DFT results

| formula | space group | functional | net magnetization [μB per atom] |
|---|---|---|---|
| CePd2In4 | Pnma | r²SCAN | 0.00 |
| CsBa2Cr2F11 | I4/mmm | r2SCAN+U | 0.00 |
| CoZn15 | P-6m2 | r²SCAN | 0.06 |
| NaNp2F8 | C2/m | r²SCAN | 0.64 |